Crystal; Symmetry; Method; N(E) within ~0.4 eV of E_F [states/eV per atom]
Zr5AgSn3; #193; r2SCAN+SOC; 0.682